the aqueous cleavage of the Zn-O bond of Zn(OH)(H2O)2-OSn(OH)3 (a cluster model of an oxide of In, Ga, Zn or Sn, such as IGZO or ITO) by OH⁻, 3 further explicit waters, etchant at 1 mol/L, hydrolysis; r²SCAN-D4/SMD//B3LYP-D4 (remark: this method missed its lab check; includes the metal's uptake of water; the metal may hold too few waters; forms with a further bridge, which can be much lower, were left out); Gibbs energy of the transition state relative to the separated reactants (Zn-O forms and Zn-O breaks, 25 °C): -93.2 kJ/mol; relative free energy of the product complex (PC) at 25 °C, with the sum of the isolated reactants set to zero: -117.3 kJ/mol
Ge–H bond oxidation in GeH(GeH₃)₂-H (germanium cluster model) by aqueous Cl₂, 3 extra explicit waters, c(etchant) = 1 mol/L, oxidation in one step; LC-ωPBE-D3(BJ)/SMD//B3LYP-D4 (remark: this method missed its lab check; no saddle was found, so a constrained structure stands in for it); Gibbs energy of the transition state relative to the separated reactants (Ge-Cl forms, H-O forms, Ge-H breaks, Cl-Cl breaks and H transfer, 25 °C): 18.4 kJ/mol
Ge-H bond oxidation by H₂O₂ with HF in aqueous solution, Ge(SiH₃)₃-H cluster model of SiGe, 1 mol dm⁻³ preassociated etchant, 3 further water molecules treated explicitly, oxidation in one elementary step; ωB97M-V/C-PCM//B3LYP-D4 (remark: this method missed its lab check; probably too high, as this functional overestimates saddles with a long O-O bond); free-energy barrier relative to infinitely separated reactants, Ge-O forms, H-O forms, Ge-H breaks, O-O breaks, H transfer, 25 °C: 154.2 kJ/mol
Ge-Ge bond oxidation by aqueous H₂SO₅ in wet etching of germanium (modeled as a Ge(GeH₃)₂(OH)-GeH₃ cluster), 1 mol dm⁻³ preassociated etchant, 3 further water molecules treated explicitly, oxidation in one elementary step; ωB97M-V/C-PCM//B3LYP-D4 (remark: this method missed its lab check; probably too high, as this functional overestimates saddles with a long O-O bond); free-energy barrier relative to infinitely separated reactants, 2 Ge-O bonds form, Ge-Ge breaks, O-O breaks, H transfer, 25 °C: 117.9 kJ/mol